Calculated properties

| Formula | Symmetry | Case | Functional | Calculated band gap Eg [eV] |
|---|---|---|---|---|
| TeS2 | P-3m1 | -3% biaxial strain in the (0001) plane | TPSSh | 0.98 |